Calculated properties

Task: estimate the DFT (PBEsol) result for AgZn in P4/mmm, no. 123 (+1.5% shear strain between [110] and [001]).
Answer: theoretical electronic band gap 0.0 eV
Experimentally, unstrained AgZn (phase not stated) has a band gap of 0 eV (metallic, no gap).

Task: estimate the SevenNet-l3i5 (machine-learned potential) result for RuNbO4 in Cmmm (+0.75% shear strain between [001] and [010]).
Answer: ΔE vs. the undeformed cell 0.103 meV atom⁻¹ and shearing stress 0.382 GPa

Task: estimate the DFT (PBE) result for PbCdTe2 in R-3m (-0.5% biaxial strain in the (0001) plane) (remark: doubtful).
Answer: average DOS within approximately ±0.2 eV of the Fermi level 0.100 states/eV per atom

Task: estimate the HSE06@PBE result for hexagonal yttrium orthoaluminate in P63/mmc, no. 194.
Answer: theoretical electronic band gap 5.4 eV

Q: What does DFT (PBE) give for InAlPAs in R3m, no. 160 (+4.5% shear strain between [1-100] and [0001])?
A: The theoretical lowest direct band-gap energy E_dir is 0.604 eV.

Task: estimate the PBE0@PBE result for a two-dimensional (2D) nanosheet of LiO4Cl.
Answer: valence band maximum below the vacuum level 9.7 eV

Task: estimate the DFT (PBEsol) result for a two-dimensional (2D) nanosheet of SnCdSe2 (+3% uniaxial strain along a shortest lattice vector) (remark: doubtful).
Answer: valence band maximum below the vacuum level 5.4 eV

Task: estimate the DFT (r2SCAN) result for Cu2CdSnTe2S2 in Fmm2 (+3% biaxial strain in the (001) plane, other dimensions held).
Answer: ΔE vs. the undeformed cell 16.50 meV atom⁻¹ and mean in-plane stress σ_∥ (positive = tensile) 3.222 GPa

Task: estimate the SevenNet-0 (machine-learned potential) result for HfSiC2 in P63mc, no. 186.
Answer: lowest ω_opt(Γ) (< 0 if imaginary) 53.34 cm^-1

Task: estimate the PET-MAD-S 1.6 (machine-learned potential) result for In2AsSb in P4/mmm.
Answer: cell volume per atom 26 Å3/atom

Task: estimate the PW91 result for calcium fluoride in Fm-3m, no. 225 (-0.5% biaxial strain in the (001) plane).
Answer: theoretical lowest direct band-gap energy E_dir 7.444 eV
When unstrained CaF2 (fluorite, Fm-3m) is measured, the smallest direct gap is 11.7 eV (single crystal, Γ15-Γ1 interband transition, above exciton peak, reflection spectra).

Q: What does DFT (PBEsol) give for GdZnPO in R-3m, no. 166 (+1% uniaxial strain along [1-100])?
A: The cell volume per atom is 16 Å3/atom.